Simulation summary

Calculations on Zn on Si's site in diamond cubic Si (Fd-3m) (charge 0, spin 1, about C3v symmetry, nucleus: Zn with 4 Si at 2.34 to 2.45 Å, part of the defect and with the most spin) with DD-PBE0 on HSE06 geometries (remark: the ground state is unsure; sensitive to the k-mesh; the isotropic part lacks core polarization) yield an isotropic hyperfine coupling constant of ⁶⁷Zn of -12.6 MHz and a b(⁶⁷Zn) (hyperfine convention A∥ = a + 2b) of -4.42 MHz.
With PBEsol on HSE06 geometries, we obtain for a Cu dopant on a Zn site in wurtzite ZnO (charge 0, spin 1/2, about Cs symmetry, nucleus: Zn with 4 O at 1.96 to 1.99 Å, 3.17 Å from the atom with the most spin) (remark: not a gapped ground state in this method; its structure isn't quite that of the measured centre; the isotropic part lacks core polarization) an isotropic hyperfine coupling constant of ⁶⁷Zn of -2.14 MHz and a b(⁶⁷Zn) (hyperfine convention A∥ = a + 2b) of -0.71 MHz.